r²SCAN+rVV10 gives Ga+P co-substituted Hf0.5Zr0.5O2 with the tetragonal P42/nmc structure (cation-site fractions: 9.38% Ga, 9.38% P) (fully relaxed Hf13Zr13Ga3P3O64 supercell, one special quasi-random structure) (remark: this method missed its lab check; the tetragonal cell is distorted, and is tetragonal only on average) an energy above the monoclinic phase of -31.3 meV per formula unit.
DFT (PBEsol) gives tetragonal (P42/nmc) ZrO2 with Al on 6.25% of the cation sites and V on 6.25% of the cation sites (stress-free, one quasi-random Zr28Al2V2O64 cell) (remark: the same calculation in r2SCAN+rVV10 missed its lab check; the tetragonal cell is distorted, and is tetragonal only on average) an energy above the monoclinic phase of 5.2 meV per formula unit.